Computed values

When rhombohedral La3Ni2Rh7 (space group No. 166) is calculated with r²SCAN, the net moment is 0.0 μB per atom.

We ran r²SCAN on tetragonal Ni2PdPt (space group No. 123) and found that its plasma frequency is 6.64 eV, its rms Fermi velocity is 4.21 ×10⁵ m/s, its resistivity times mean free path is 5.95 ×10⁻¹⁶ Ω m², its lowest plasma frequency is 6.53 eV, its highest plasma frequency is 6.69 eV and its resistivity times mean free path along best axis is 5.88 ×10⁻¹⁶ Ω m².